Computed values

Crystal  Symmetry  Theory  Result
rhombohedral KLuSe2  R-3m  r2SCAN+rVV10  hole mass (in the ab plane) 0.46 m_e; hole mass (along c) 3.1 m_e
orthorhombic AgMnPaS4  Imma  r²SCAN  hole mass (along b) 0.72 m_e; hole mass (along a) 0.79 m_e; hole mass (along c) 27 m_e
trigonal Hg3ZrS2F6  P-3m1  r²SCAN  hole mass (in the ab plane) 4.3 m_e; hole mass (along c) 2.6 m_e
C7H6O4  P-1  r2SCAN+rVV10  hole mass (at 13° from [011]) 3.3 m_e; hole mass (at 8° from [01−1]) 4.3 m_e; hole mass (at 10° from the normal to the bc plane) 15 m_e